At the r²SCAN shifted to the HSE06 gap level, triclinic Pu2Te4O11Cl2 in P-1 shows a static refractive index n(0) of 2.01, an electronic contribution to the dielectric constant of 4.04, a n at 589 nm of 2.07, a long-wavelength Δn of 0.158, a birefringence (λ = 589 nm) of 0.184 and an Abbe value of 19.
At the r2SCAN level, orthorhombic RuRh5Ga6 in Immm shows a plasma frequency ω_p of 4.28 eV, an rms Fermi velocity ⟨v_F²⟩^(1/2) of 7.25 ×10⁵ m/s, a ρλ of 22.5 ×10⁻¹⁶ Ω m², a smallest intraband plasma frequency of 4.07 eV, a maximum plasma energy ħω_p of 4.59 eV and a resistivity × MFP along the best axis of 20.3 ×10⁻¹⁶ Ω m².